Ba₃Ag₂In₉ [Immm, #71] was studied in DFT-r2SCAN, where its ε″ (interband, 3 eV) equals 12 and its ε″ (interband, 5 eV) equals 3.8.
Within DFT-r2SCAN, MnCo₄ [I4/m, #87] is found to have an E_f of 0.02 eV/atom.
Cs3Pb4Cl12 [Im-3] was studied in r²SCAN+rVV10, where its average QTAIM atomic volume of Cs equals 40.6 Å³, its average QTAIM atomic volume of Pb equals 22.2 Å³ and its average QTAIM atomic volume of Cl equals 34.6 Å³.
Within DFT-r2SCAN, CeRuIn₂ [Cmcm, #63] is found to have a cerium 5d occupation number per atom of 2.4, a Ce 5d-band center vs. EF (occupied states) of -3.05 eV, a cerium 4f occupation number per atom of 1.2, a Ce 4f-band center vs. EF (occupied states) of -1.65 eV, a ruthenium 4d occupation number per atom of 7.3 and a Ru 4d-band center vs. EF (occupied states) of -2.77 eV.
Within r²SCAN+U, Ba₂Sr₂Fe₄O₁₁ [Cmmm, #65] is found to have a rigidity modulus of 83.3 GPa, a Young modulus of 208 GPa, a ν of 0.25, a D_calc of 5.82 g cm⁻³, a modulus of hydrostatic compression of 138 GPa and a universal anisotropy of 0.18.
C15H15N3S [P-1] was studied in DFT-HSE06, where its calculated E_gap equals 3.36 eV.
Within r²SCAN+U, FeV(PO₄)₂F₂ [P1̄, #2] is found to have a formation energy relative to the convex hull of 41 meV/atom and a D_calc of 3.42 g cm⁻³.
Within DFT-r2SCAN, Pd₃AuAl₂ [P2₁/m, #11] is found to have a resistivity–mean free path product along the worst axis of 25.9 ×10⁻¹⁶ Ω m².
Within DFT-r2SCAN, SrAg₂ZnSn [Imm2, #44] is found to have a Re εr at 633 nm wavelength of -9.7 and an ε″(633 nm) of 24.
Within DFT-r2SCAN, PrZn₂ [Imma, #74] is found to have an energy width ΔE of the hyperbolic window of 0.00 eV and an average interband ε₂ between 800 and 2500 nm of 38.
Within DFT-r2SCAN, Y2Au3Ga5 [P-4m2] is found to have a reflectance dip wavelength of 410 nm and a reflectivity at the dip wavelength of 50 %.
Within DFT-HSE06, K₃MnCl₆ [P2₁/c, #14] is found to have a max abs(m) in Mn atomic spheres of 3.75 μ_B.
TlAlGeO₄ [P31c, #159] was studied in DFT-r2SCAN, where its germanium electric field gradient (Vzz) equals 1.38 ×10²¹ V/m², its germanium electric field gradient (EFG) asymmetry parameter equals 0.00, its Ge quadrupolar coupling magnitude equals 6.55 MHz and its highest zero-field quadrupole resonance frequency of the Ge nuclei equals 1.09 MHz.
Cu₄Au₂Ga [Cmmm, #65] was studied in DFT-r2SCAN, where its gallium electric field gradient (Vzz) equals -5.63 ×10²¹ V/m², its gallium electric field gradient (EFG) asymmetry parameter equals 0.04, its Ga quadrupolar coupling magnitude equals 23.3 MHz and its highest zero-field quadrupole resonance frequency of the Ga nuclei equals 11.6 MHz.
Within DFT-r2SCAN, Ba₃Co₂Sn₇ [Cmmm, #65] is found to have a density of states at the Fermi level of 0.59 per eV per atom.
Within r²SCAN+U, Na₂NiTeO₆ [P3̄1c, #163] is found to have a me* in the ab plane of 3.2 m0 and an electron effective mass along c of 3.6 m0.